HSE06 predicts that an arsenic dopant on a silicon site adjacent to a boron dopant on a silicon site in quartz (silica) (space group P3₂21) (charge +1, spin 1/2, about C1 symmetry, nucleus: B with 4 O at 1.38 to 1.51 Å, part of the defect, 1.49 Å from the atom with the most spin) (remark: HSE06, which gave the structure, may spread the hole too far) has a quadrupole coupling eQVzz/h of ¹¹B of -1.19 MHz, a field-gradient asymmetry η of 0.32, a net spin on the atom (in its Voronoi cell) of -0.018 electrons, a net s spin on the atom (in its PAW sphere) of -0.005 electrons and a net p spin on the atom (in its PAW sphere) of -0.014 electrons.